DFT results

With PET-OMAD-S (machine-learned potential), we obtain for Ru3Ga2Al (Cmmm) an energy of formation of -0.42 eV/atom.

Calculations on NbFeNi2 (I4/mmm) with optB86b-vdW (remark: doubtful: it includes the strain energy of another functional's geometry) yield an energy of formation of -0.18 eV/atom.

Calculations on InGaS3 (Cc) with hybrid DFT (HSE06) yield an energy of formation of -0.70 eV/atom.

With DFT (PBEsol), we obtain for Y4HfN5 (I4/m) an energy of formation of -1.94 eV/atom.